Computed values

1. conversion of adsorbed AlH(CH3)2Br and adsorbed TaBr4 into adsorbed Ta(CH3)Br4 and adsorbed AlH(CH3)Br on Al-terminated Al3Ta(110): r²SCAN+rVV10//rev-vdW-DF2 (remark: the same calculation in rev-vdW-DF2 missed its lab check; a lower path, on which other bonds change too, may exist; only an estimate, as no saddle converged) activation barrier with respect to the separately adsorbed reactants 2.08 eV
2. reaction Ir(acac)3* + H* → Ir(acac)2* + Hacac* on Ir(211), Hacac: acetylacetone (enol), acac: acetylacetonate: rev-vdW-DF2 (remark: this method missed its lab check; the path may rise further; only an estimate, as no saddle converged) activation barrier with respect to the separately adsorbed reactants 2.12 eV
3. *CH3CHCO + *O → *CH2CHCO + *OH on Co(0001): rev-vdW-DF2 (remark: this method missed its lab check) activation barrier with respect to the separately adsorbed reactants 1.32 eV
4. step in which adsorbed AlH3Cl and adsorbed Rh(CO)2 react to give adsorbed RhH(CO)2 and adsorbed AlH2Cl on Al/Rh-terminated RhAl(110): optB88-vdW//rev-vdW-DF2 (remark: the same calculation in rev-vdW-DF2 missed its lab check; the saddle has no imaginary mode on a rigid slab) activation barrier with respect to the separately adsorbed reactants 1.05 eV
5. *CH2CCH + *O → *CHCCH + *OH on Ru(10-11): rev-vdW-DF2 (remark: this method missed its lab check) activation barrier with respect to the separately adsorbed reactants 1.46 eV
6. HI(ads) + O(ads) → OH(ads) + I(ads) on Si-terminated Mo3Si(110): rev-vdW-DF2 (remark: this method missed its lab check; the top lies below the separated reactants or products) activation barrier with respect to the separately adsorbed reactants -0.03 eV
7. reaction Mo(PhMe)2* + O* → Mo(PhMe)* + cyclo[C(CH3)(O)CHCHCHCHCH]* on Mo(110): RPBE//rev-vdW-DF2 (remark: the path may rise further; only an estimate, as no saddle converged) activation barrier with respect to the separately adsorbed reactants 1.05 eV
8. the reaction Si3H8* + I* → SiH3SiH2SiH2* + HI* on Si-terminated TaSi2(10-12): r²SCAN+rVV10//rev-vdW-DF2 (remark: the same calculation in rev-vdW-DF2 missed its lab check; the surface itself rearranges; only an estimate, as no saddle converged) activation barrier with respect to the separately adsorbed reactants 0.99 eV
9. the reaction TiCl* + H* → Ti* + HCl* on Si-terminated C49-TiSi2(021) (axes a < c < b): rev-vdW-DF2 (remark: this method missed its lab check) activation barrier with respect to the separately adsorbed reactants 2.52 eV
10. surface step Ti(C2H5)I3* + H* → TiI3* + C2H6* on γ-TiAl(110) terminated by Al: r²SCAN+rVV10//rev-vdW-DF2 (remark: the same calculation in rev-vdW-DF2 missed its lab check; a much lower path may exist; the slab's lower magnetic state isn't used) activation barrier with respect to the separately adsorbed reactants 1.49 eV
11. the reaction CH2CHC(O)CHCHCHC* + O* → CH2CHC(O)CHCCHC* + OH* on Ni(111): optB88-vdW//rev-vdW-DF2 (remark: the same calculation in rev-vdW-DF2 missed its lab check; close to its periodic image, so may depend on the cell's size) activation barrier with respect to the separately adsorbed reactants 1.55 eV
12. *CH2CHCH2 + *O → *CH2CCH2 + *OH on Cu(111): optB88-vdW//rev-vdW-DF2 (remark: the same calculation in rev-vdW-DF2 missed its lab check) activation barrier with respect to the separately adsorbed reactants 1.19 eV